Calculated properties

[HSE06] Nb₅Zn (P-62m, hexagonal): V/N = 17.7 A^3/atom
[vdW-DF3-opt1] Ba3As2P (P-62m): enthalpy of formation = -1.13 eV/atom